Calculated properties

- CoMoNb₂ (Fm3̄m), (1 1 0) facet, thickness t = 8.8 Å: HISS (remark: doubtful) electron work function 4.47 eV
- CuPd₂Ta (P4/mmm), (1 1 0) facet, thickness t = 4.0 Å: r2SCAN electron work function 4.50 eV
- Ti₆O (Cmmm), (0 1 0) facet, thickness t = 4.1 Å: v2-sregTM electron work function 3.71 eV
- cubic IrK₂Br₆, (1 1 1) facet, thickness t = 5.9 Å: HISS+SOC electron work function 6.40 eV
- HfZr4C4 (I4/m), (101) surface, 11.8 Å film: r2SCAN electron work function 2.87 eV
- Zr₆CN₂ (P3̄1m), (101̄0) facet, thickness t = 14.7 Å: PBEsol electron work function 3.09 eV
- NiSr₂O₃Cl, (100) surface slab, ~8 Å thick, outermost Ni replaced by Co: LDA electron work function 4.48 eV
- CoFe₃Mn (Imm2), (1 1 0) facet, thickness t = 4.0 Å: PBEsol (remark: doubtful) electron work function 5.02 eV
- Al₂CoRu₂ (I4/mmm), (1 0 1) facet, thickness t = 9.0 Å: HISS electron work function 3.86 eV
- Cu₂V, (101) surface slab, around 10 Å thick, {331} surface in the parent cubic setting, substitutional Ni on the outermost Cu sites: HSE06 electron work function 4.30 eV
- Sc₅SiSe₄ (I4/m), (1 0 0) facet, thickness t = 8.6 Å: HSEsol (remark: doubtful) electron work function 3.04 eV
- PdSnSe4, Cu substituting for Pd in a sheet, 1 in 6: vdW-DF-C09 (remark: doubtful) electron work function 5.71 eV